DFT results

1. Al3 Zr1 [I4/mmm], Ru at the Zr position (Ru_Zr), D0_23 structure: RPBE (remark: not checked against measurements) relative formation energy of Ru (most stable site = 0) under extreme Al-rich conditions, at which a native defect forms at no energy cost 0.00 eV, relative formation energy of Ru (most stable site = 0) under extreme Zr-rich conditions, at which a native defect forms at no energy cost 1.84 eV, relative formation energy of Ru (most stable site = 0) at chemical potentials midway between the two limits 0.21 eV
2. Al3Nb [I4/mmm], Ru on Nb's site, D022 structure: r2SCAN meta-GGA (remark: not checked against measurements) relative formation energy of Ru (most stable site = 0) under extreme Al-rich conditions, at which a native defect forms at no energy cost 0.00 eV, relative formation energy of Ru (most stable site = 0) under extreme Nb-rich conditions, at which a native defect forms at no energy cost 0.68 eV, relative formation energy of Ru (most stable site = 0) at chemical potentials midway between the two limits 0.00 eV